acetylacetone (enol) adsorbed on fluorinated bixbyite In2O3(111), with 10.1 F per nm², associative (non-dissociative) adsorption at 0.56 nm⁻²
functional: RPBE-D3//r2SCAN+rVV10
remark: not checked against measurements; one of several forms of this termination
E_ads (negative for stable adsorption): -0.86 eV

atomic F adsorbate on Si-terminated tetragonal MoSi2(112) with a preadsorbed F density of 16.9 per nm², 1.24 nm² of surface per periodic cell
functional: RPBE//rev-vdW-DF2
remark: the same calculation in rev-vdW-DF2 missed its lab check on clean surfaces; the surface itself rearranges; the layer has a lower arrangement that the search missed; may include a further rebuilding of the surface
adsorption energy (negative values indicate binding): -3.88 eV
change in adsorption energy relative to the clean surface (positive = weaker binding): 1.33 eV

interstitial Co in amorphous Zn2SiO4, +2 charge state, average over supercells
functional: HSE06 on r2SCAN geometries
remark: not checked against measurements; a learned potential made the glass
ΔE‡ for 10 Å migration from the lowest-energy site: 1.99 eV

a shorted capacitor of polar (Pca21) Hf0.5Zr0.5O2 (111) between Pt(111) electrodes, 6 cation planes thick, ordered alloy, fcc Pt strained to fit the film, abrupt single-domain model, polarization counted from cubic fluorite, with 1/2 H added for each outermost cation at its top interface, polarized away from the top interface
functional: PBEsol on r2SCAN+rVV10 geometries
remark: not checked against measurements; an electrode reconstructed in the reference capacitor
top-contact Schottky barrier for electrons minus that of the stoichiometric contact: -0.28 eV